First-principles data

| Compound | Symmetry | Case | Functional | Remark | Result |
|---|---|---|---|---|---|
| Sn2CuAu | P-6m2 | - | GGA-PBE | doubtful | density of states within about 0.4 eV of the Fermi level 0.302 states/eV per atom |
| MoTiN | P31m | neutral nitrogen vacancy (site 1 of 2), 27 atoms per supercell | DFT-LDA | - | density of states within about 0.4 eV of the Fermi level 0.576 states/eV per atom |
| Ni2AsBi | P-6m2 | lead atom occupying a bismuth lattice site, substitution level 1/8 | GGA-PBEsol | - | density of states within about 0.4 eV of the Fermi level 0.597 states/eV per atom |
| NbTaN2 | Pmma | neutral niobium vacancy, 32 atoms per supercell | DFT-LDA | - | density of states within about 0.4 eV of the Fermi level 0.240 states/eV per atom |
| Nb3ZrC4 | R-3m | phosphorus atom occupying a carbon lattice site (next to 3 Nb and 3 Zr), P doping level: 6.25% | r2SCAN meta-GGA | - | density of states within about 0.4 eV of the Fermi level 0.296 states/eV per atom |
| NbTiH4 | R-3m | molybdenum atom occupying a titanium lattice site, substitution level 1/4 | PW91 | - | density of states within about 0.4 eV of the Fermi level 0.370 states/eV per atom |
| V3GeN | Cmcm | - | GGA-PBEsol | - | density of states within about 0.4 eV of the Fermi level 0.788 states/eV per atom |
| CoNiSi4 | R-3m | neutral Co vacancy, 24-atom cell | r2SCAN meta-GGA | - | density of states within about 0.4 eV of the Fermi level 0.234 states/eV per atom |
| SnAgSc | P-62m | - | GGA-PBEsol | - | density of states within about 0.4 eV of the Fermi level 0.300 states/eV per atom |
| PdSe | P42/m | - | GGA-PBE | - | density of states within about 0.4 eV of the Fermi level 0.251 states/eV per atom |
| MgNi2O4 | I41/a | Mn substituting for Ni, 12.5% Mn | GGA-PBE | - | density of states within about 0.4 eV of the Fermi level 0.375 states/eV per atom; spin polarisation near the Fermi level 86.25 %; net spin moment of the cell 10.99 μB; largest spin moment on one atom 2.745 μB |
| Ti2HfCN2 | P-3m1 | W substituting for Ti, 1 in 8 | SCAN | - | density of states within about 0.4 eV of the Fermi level 0.297 states/eV per atom |
| Ni2CoSi6 | Immm | neutral nickel vacancy, 36 atoms per supercell | GGA-PBEsol | - | density of states within about 0.4 eV of the Fermi level 0.218 states/eV per atom |
| Al8Nb3 | C2/m | - | r2SCAN meta-GGA | - | density of states within about 0.4 eV of the Fermi level 0.387 states/eV per atom |
| Cu3Au-type CdPt3 | - | neutral carbon at an interstitial site, 32 atoms per supercell | LAK | - | density of states within about 0.4 eV of the Fermi level 0.722 states/eV per atom |
| Nb3Ta3CN5 | P4mm | selenium atom occupying a nitrogen lattice site (site 4 of 5), Se doping level: 5% | GGA-PBE | - | density of states within about 0.4 eV of the Fermi level 0.348 states/eV per atom |
| Lu5Sc3Te | P-62m | - | r2SCAN meta-GGA | - | density of states within about 0.4 eV of the Fermi level 0.933 states/eV per atom; energy of mixing from Lu8Te and Sc8Te in the P-62m structure 21.65 meV/atom |
| VTaH | Fdd2 | - | DFT-LDA | - | density of states within about 0.4 eV of the Fermi level 0.636 states/eV per atom |
| ThCr2Si2-type Pd2BaAs2 | I4/mmm | neutral palladium vacancy, 25 atoms per supercell | r2SCAN+SOC | - | density of states within about 0.4 eV of the Fermi level 0.480 states/eV per atom |
| Hf2CN | P-3m1 | neutral carbon-on-nitrogen antisite defect, 36 atoms per supercell | DFT-LDA | - | density of states within about 0.4 eV of the Fermi level 0.300 states/eV per atom |
| NiSi2 | Fm-3m | Co substituting for Ni, 1 in 8 | r2SCAN meta-GGA | - | density of states within about 0.4 eV of the Fermi level 0.213 states/eV per atom |
| NbCu | P63/mmc | Ta substituting for Nb, 1 in 16 | GGA-PBE | - | density of states within about 0.4 eV of the Fermi level 0.831 states/eV per atom |
| TiHfN2 | P-6m2 | - | DFT-LDA | - | density of states within about 0.4 eV of the Fermi level 0.274 states/eV per atom |
| Tl2Au | I4/mcm | neutral gold vacancy, 24 atoms per supercell | RPBE+D3 | - | density of states within about 0.4 eV of the Fermi level 0.452 states/eV per atom |
| hP12-WB2 | - | tantalum atom occupying a tungsten lattice site, Ta doping level: 8.33% | r2SCAN meta-GGA | doubtful: the average over energy may be far from the value at the Fermi level itself, and can even change the other way | density of states within about 0.4 eV of the Fermi level 0.268 states/eV per atom |
| tetragonal Fe2BaAs2 | I4/mmm | - | LAK | doubtful | density of states within about 0.4 eV of the Fermi level 0.697 states/eV per atom |
| Mn3SeTe2 | P-3m1 | neutral Te-on-Mn antisite (next to 6 Te), 24-atom cell | DFT-LDA | - | density of states within about 0.4 eV of the Fermi level 0.928 states/eV per atom; spin polarisation near the Fermi level -44.11 %; net spin moment of the cell 42.34 μB; largest spin moment on one atom 3.703 μB |
| Ti3Hf2N5 | C2/m | carbon atom occupying a nitrogen lattice site (site 1 of 3), substitution level 1/15 | AM05 | - | density of states within about 0.4 eV of the Fermi level 0.371 states/eV per atom |
| Nb5Te4 | I4/m | neutral tellurium vacancy, 27 atoms per supercell | GGA-PBEsol | - | density of states within about 0.4 eV of the Fermi level 0.678 states/eV per atom |
| Ag2Na | P6/mmm | copper atom occupying a silver lattice site, substitution level 1/18 | GGA-PBEsol | - | density of states within about 0.4 eV of the Fermi level 0.268 states/eV per atom |
| NiCo3GeSi3 | R3 | neutral germanium vacancy, 32 atoms per supercell | SCAN | - | density of states within about 0.4 eV of the Fermi level 0.352 states/eV per atom |
| TaTi3Si4 | Pmmm | Zr substituting for Ti (site 2 of 3), 1 in 12 | GGA-PBEsol | - | density of states within about 0.4 eV of the Fermi level 0.586 states/eV per atom |